Simulation summary

β-silicon nitride (P6₃/m), pair made of carbon incorporated on the silicon sublattice and oxygen at an interstitial site / r2SCAN (remark: C_Si–O_i(-4) can rearrange into a lower defect; some electrons of C_Si–O_i(-4) may be the host's own; C_Si–O_i(-4) may not be converged; C_Si–O_i can rearrange into a lower defect) / E(2-/4-) - E_VBM 4.57 eV
orthorhombic HgCd₃Se₄ (Pmn2₁), cadmium interstitial / HSE06 (remark: further charges may be stable) / E(2+/+) - E_VBM 1.10 eV / E_CBM - E(2+/+) 0.03 eV / E(+/0) - E_VBM 1.14 eV / E_CBM - E(+/0) 0.00 eV
smirnite (Bi₂O₂(TeO₃)), oxygen monovacancy, 4a position with (x, y, z) = (0, 0, 0.27) / r²SCAN+rVV10 with HSE06 band edges (remark: further charges may be stable) / E(2+/0) - E_VBM 2.47 eV / E_CBM - E(2+/0) 0.67 eV
rhombohedral KTbS₂ (R-3m), hydrogen at an interstitial site / HSE06 (remark: 4f levels left out) / E(+/-) - E_VBM 2.12 eV / E_CBM - E(+/-) 1.07 eV
sapphire (aluminum oxide), pair made of lanthanum incorporated on the aluminum sublattice and copper at an interstitial site / PBE0 (remark: the host may rearrange around La_Al–Cu_i(-1)) / E(+/-) - E_VBM 7.41 eV
hexagonal calcium chloride hydroxide (P6₃mc), calcium interstitial / DD-RSH-CAM (remark: further charges may be stable) / E(2+/0) - E_VBM 5.96 eV / E_CBM - E(2+/0) 2.97 eV
kyawthuite (bismuth antimonate) (C2/c), bismuth-on-antimony antisite / r²SCAN with HSE06 band edges (remark: further charges may be stable) / E(0/2-) - E_VBM 2.94 eV / E_CBM - E(0/2-) 1.36 eV
monoclinic Sr₂Ge₃O₈ (C2/m), oxygen interstitial / DD-RSH-CAM / E(2+/+) - E_VBM 1.95 eV / E_CBM - E(2+/+) 4.53 eV / E(+/0) - E_VBM 2.49 eV / E_CBM - E(+/0) 3.98 eV / E(0/2-) - E_VBM 4.34 eV / E_CBM - E(0/2-) 2.13 eV
trigonal SrMg₂Bi₂ (P-3m1), bismuth interstitial / r²SCAN+rVV10 with HSE06 band edges / E(3+/2+) - E_VBM 0.20 eV / E_CBM - E(3+/2+) 0.93 eV / E(2+/+) - E_VBM 0.39 eV / E_CBM - E(2+/+) 0.73 eV
rhombohedral BiSc(BO₃)₂ (R-3), silicon incorporated on the boron sublattice / r²SCAN with HSE06 band edges / E(+/-) - E_VBM 3.30 eV / E_CBM - E(+/-) 1.82 eV
orthorhombic Be₂PN₃ (Cmc2₁), copper at an interstitial site / HSE06 / E(2+/+) - E_VBM 0.88 eV / E_CBM - E(2+/+) 5.45 eV
orthorhombic ZnGaAlO₄ (Imma), magnesium incorporated on the gallium sublattice / r²SCAN with HSE06 band edges (remark: further charges may be stable) / E(0/-) - E_VBM 1.14 eV / E_CBM - E(0/-) 3.96 eV
monoclinic Zn₂WO₄ (C2/c), nitrogen incorporated on the oxygen sublattice, 8f (0.15, 0.29, 0.68) / HSE06 / E(0/-) - E_VBM 0.02 eV / E_CBM - E(0/-) 1.85 eV
AgCu2PS4 (Pmn21), Nd on Ag's site / HSE06 (remark: further charges may be stable; 4f levels left out) / E(2+/0) - E_VBM 1.16 eV / E_CBM - E(2+/0) 1.27 eV
argyrodite-type Ag₇TaS₆ (Pc), titanium incorporated on the tantalum sublattice / r²SCAN with HSE06 band edges / E(0/-) - E_VBM 0.09 eV / E_CBM - E(0/-) 1.60 eV
BiIrS (P213), Br on S's site / r²SCAN with HSE06 band edges (remark: further charges may be stable) / E(+/0) - E_VBM 1.39 eV / E_CBM - E(+/0) 0.01 eV